We ran r2SCAN on one added atom of niobium in TiSi (titanium monosilicide) (space group Pnma, no. 62) (occupying a Ti site after displacing its Ti atom) and found that its QTAIM atomic charge q(Nb) is 0.91 e, its Nb magnetic moment is 0.01 Bohr magnetons, its trace of the relaxation volume tensor is 25.6 Å^3, its shortest niobium-silicon distance is 2.58 Å and its shortest niobium-titanium distance is 3.20 Å.

We ran r2SCAN on one added atom of niobium in TiSi2 (titanium disilicide) (space group Fddd, no. 70) (occupying a Ti site after displacing its Ti atom) and found that its QTAIM atomic charge q(Nb) is 0.87 e, its Nb magnetic moment is 0 Bohr magnetons, its trace of the relaxation volume tensor is 24.4 Å^3, its shortest niobium-silicon distance is 2.57 Å and its shortest niobium-titanium distance is 3.19 Å.

When the aluminum–niobium complex (Al(Hf)–Nb(Hf)) in baddeleyite-type hafnium(IV) oxide (charge 0, atom: Nb with 7 O at 1.93 to 2.31 Å, part of the defect) is calculated with r2SCAN, the Nb Bader charge q (ground state) is 2.82 e.